Calculated properties

RPBE gives C at the Σ11(332)[1-10] STGB in bcc W (1.06 at/nm² of solute) (remark: the same calculation in r2SCAN missed its lab check) an energy change on moving the solute from its most stable bulk W site to the most stable segregation site (negative if bound) of -2.59 eV.